Simulation summary

Compound; Space group; System; Functional; Result
orthorhombic ordered Sn0.5Si0.5O2; Cmmm, No. 65; (001) biaxial strain, ε = -0.75%; GGA-PBEsol; "lattice parameter along the a axis 6.228 Å; lattice parameter b 6.389 Å; lattice parameter c 2.972 Å; calculated density 5.920 g/cm3; average nearest-neighbour interatomic distance 1.833 Å; shortest Si–neighbor distance in the first coordination shell 1.747 Å"
NbWSSe3; P3m1; -; r²SCAN+D3(BJ); "lattice parameter along the a axis 3.347 Å; lattice parameter c 12.73 Å; calculated density 7.334 g/cm3; average nearest-neighbour interatomic distance 2.520 Å; shortest Nb–neighbor distance in the first coordination shell 2.457 Å; maximum first-shell bond length around niobium 2.588 Å"